[r2SCAN for the defects, against the other code's G0W0 band edges] SmZnAsO (space group R-3m): p-type pinning level above the G0W0 valence band edge = -0.67 eV, n-type Fermi-level limit below the G₀W₀ conduction band edge = 0.48 eV
[r2SCAN for the defects, against the other code's G0W0 band edges] corundum-type indium(III) oxide (space group R-3c, No. 167): p-type pinning level above the G0W0 valence band edge = 1.27 eV, n-type Fermi-level limit below the G₀W₀ conduction band edge = -2.20 eV
[r2SCAN for the defects, against the other code's G0W0 band edges] Si8C6O7 (space group P-31m, No. 162): p-type pinning level above the G0W0 valence band edge = -0.41 eV, n-type Fermi-level limit below the G₀W₀ conduction band edge = -0.34 eV
[r2SCAN for the defects, against the other code's G0W0 band edges] ordered Cd0.5Zn0.5SiAs2 (space group I-4, No. 82): p-type pinning level above the G0W0 valence band edge = 0.32 eV, n-type Fermi-level limit below the G₀W₀ conduction band edge = 0.10 eV
[r2SCAN for the defects, against the other code's G0W0 band edges] MgAl6SiP8 (space group Pm, No. 6): p-type pinning level above the G0W0 valence band edge = 1.53 eV, n-type Fermi-level limit below the G₀W₀ conduction band edge = 0.61 eV
[r2SCAN+rVV10 for the defects, against the other code's G0W0 band edges] ordered Cd0.5Zn0.5S (space group I-42d, No. 122): p-type pinning level above the G0W0 valence band edge = 0.38 eV, n-type Fermi-level limit below the G₀W₀ conduction band edge = -0.62 eV
[r2SCAN+rVV10 for the defects, against the other code's G0W0 band edges] β-tellurium trioxide: p-type pinning level above the G0W0 valence band edge = 1.38 eV, n-type Fermi-level limit below the G₀W₀ conduction band edge = -1.95 eV
[r2SCAN for the defects, against the other code's G0W0 band edges] sodalite-type tetracalcium trialuminate: p-type pinning level above the G0W0 valence band edge = 2.12 eV, n-type Fermi-level limit below the G₀W₀ conduction band edge = -0.66 eV
[r2SCAN for the defects, against the other code's G0W0 band edges] rhombohedral perovskite potassium niobium oxide: p-type pinning level above the G0W0 valence band edge = 1.32 eV, n-type Fermi-level limit below the G₀W₀ conduction band edge = -0.68 eV
[r2SCAN for the defects, against the other code's G0W0 band edges] TaSbO5 (space group P21/c): p-type pinning level above the G0W0 valence band edge = 1.77 eV, n-type Fermi-level limit below the G₀W₀ conduction band edge = -1.20 eV
[r2SCAN for the defects, against the other code's G0W0 band edges] SrCaCdF6 (space group P4/nmm, No. 129): p-type pinning level above the G0W0 valence band edge = 1.61 eV, n-type Fermi-level limit below the G₀W₀ conduction band edge = 0.91 eV
[r2SCAN for the defects, against the other code's G0W0 band edges] ordered Mg0.75Zn1.25PtO4 (space group Cm, No. 8): p-type pinning level above the G0W0 valence band edge = 1.22 eV, n-type Fermi-level limit below the G₀W₀ conduction band edge = 1.09 eV
[r2SCAN for the defects, against the other code's G0W0 band edges] Zn2BeO3 (space group Imm2): p-type pinning level above the G0W0 valence band edge = 0.89 eV, n-type Fermi-level limit below the G₀W₀ conduction band edge = -0.67 eV
[r2SCAN+rVV10 for the defects, against the other code's G0W0 band edges] Sr3SiO (space group Pnma): p-type pinning level above the G0W0 valence band edge = -0.17 eV
[r2SCAN for the defects, against the other code's G0W0 band edges] Cd2Al2O5 (space group Cc, No. 9): p-type pinning level above the G0W0 valence band edge = 1.28 eV, n-type Fermi-level limit below the G₀W₀ conduction band edge = -0.29 eV
[r2SCAN for the defects, against the other code's G0W0 band edges] B3As2P (space group Cmc21, No. 36): p-type pinning level above the G0W0 valence band edge = -0.79 eV, n-type Fermi-level limit below the G₀W₀ conduction band edge = -0.30 eV